At the r2SCAN with semicore states level, an O atom (bonded to 1 In, 1 Ga and 2 Zn at 1.85 to 2.19 Å) in low-density amorphous InGaZnO4 (5.24 g/cm³) (defect-free, quenched sample 5) (remark: such values missed their lab check; a learned potential made the glass) shows a C_Q (e²qQ/h) of ¹⁷O of -2.33 MHz.
According to DFT-r2SCAN, an O atom (bonded to 1 Ga and 2 Zn; 2.68 Å from the defect) at an O vacancy holding one H (charge +1; as H on metal; the missing O was bonded to 1 In, 1 Ga and 1 Zn; nearest metals Ga at 1.8 Å, In at 2.1 Å, Zn at 2.5 Å, Ga at 2.8 Å and Zn at 3.4 Å) in amorphous In-Ga-Zn-O (In:Ga:Zn = 1:2:1) (remark: such values missed their lab check; a learned potential made the glass) has a C_Q (e²qQ/h) of ¹⁷O of 5.48 MHz and an EFG asymmetry parameter η of 0.51.